Calculated properties

With DFT (r2SCAN), we obtain for RbWAs2F in P4/mmm, no. 123 a ρ of 6.736 g cm⁻³, an avg. NN distance rNN of 2.542 angstrom, a unit-cell edge length a of 4.913 angstrom and an average As-site bond length (2 nearest neighbors) of 2.457 angstrom.

Calculations on CsCl-type DyZn with DFT (PBE) yield a ρ of 8.017 g cm⁻³, an avg. NN distance rNN of 3.130 angstrom, a unit-cell edge length a of 3.614 angstrom and an average Dy-site bond length (8 nearest neighbors) of 3.130 angstrom. When it is measured, a = 3.562 Å (CsCl type, 298 K).